When the reaction SiH3(NSi2H6) → SiH3* + NSi2H6* at a full inhibitor layer of butanethiol (bound by BuSH → C4H9S* + ½ H2; 6.1 per nm²) on clean Cu(111) (supercell area 1.48 nm², p_gas = 10 Pa) is calculated with transition-state theory on r2SCAN+rVV10 (remark: not checked against measurements; an inhibitor lifts off the surface, over an unknown barrier; from a constrained structure, not a true saddle; includes a rearrangement of the surface; the inhibitors move aside, over an unknown barrier; with estimated vibrations), the log10 of the prefactor of the reaction from the adsorbed state in s⁻¹ at 250 °C is 10.0 and the log10 of the first-order rate constant for reaction of the adsorbed species, in s⁻¹, at 250 °C is -24.3.
When RuO4 adsorbed on a full inhibitor layer of (dimethylamino)dimethyl(octyl)silane (bound by SiMe2(nOct)(NMe2) → SiC12H28N* + ½ H2; 1.9 per nm²) on clean Ru(0001) (supercell area 1.57 nm², p_gas = 10 Pa) is calculated with transition-state theory on rev-vdW-DF2//r2SCAN+rVV10 (remark: not checked against measurements; the adsorbed precursor is ionized, so this holds only at about one per cell; the inhibitors move aside, over an unknown barrier; with estimated vibrations), the log10(θ) at adsorption-desorption equilibrium for the intact molecule, 250 °C, reactions ignored is -3.4.
We ran transition-state theory on r2SCAN+rVV10 on the reaction WOCl4 → WOCl3* + Cl* at a full inhibitor layer of butanethiol (bound by BuSH → C4H9S* + ½ H2; 6.1 per nm²) on clean W(110) (supercell area 1.48 nm², p_gas = 10 Pa) (remark: not checked against measurements; from a constrained structure, not a true saddle; the inhibitors move aside, over an unknown barrier; the top may be a constrained point on the way into the layer; the top of the way in, as none of the reaction's own was located; with estimated vibrations) and found that its log10 of the reverse rate constant in s⁻¹ at 400 °C is -5.6 and its decadic logarithm of the reaction probability per incident molecule at 400 °C is -20.4.
We ran HSE06-D3(BJ)//r2SCAN+rVV10 on the reaction O-[C3H9Si]* + Al(iBu)3 → O-Al(iBu)2* + [C3H9Si]iBu (Al(iBu)3 = triisobutylaluminium) at a full inhibitor layer of (dimethylamino)trimethylsilane (bound by SiMe3(NMe2) + H* → SiC3H9* + C2H7N; 2.8 per nm²) on amorphous SiO2 with 4.1 OH per nm² (1.45 nm² cell) (remark: not checked against measurements; one patch of a glass that a learned potential made; the slab has a lower form) and found that its energy change of reaction from isolated reactants to adsorbed products is -0.72 eV and its ΔE_rxn (separated reactants → separated products) is -0.59 eV.
We ran optB88-vdW//r2SCAN+rVV10 on tris(acetylacetonato)ruthenium adsorbed on amorphous HfO2 with 6.7 OH per nm² (2.39 nm² cell) (remark: not checked against measurements; one patch of a glass that a learned potential made) and found that its molecular adsorption energy (negative if bound) is -1.68 eV.
We ran r2SCAN+rVV10 on the reaction [C6H5O]* + MoCl5 → Cl* + [C6H5O]MoCl4 at a full inhibitor layer of phenol (bound by phenol → C6H5O* + ½ H2; 5.6 per nm²) on clean TiN(100) surface (1.78 nm² surface unit cell) (remark: not checked against measurements; from a constrained structure, not a true saddle) and found that its TS energy relative to separated reactants is 4.92 eV.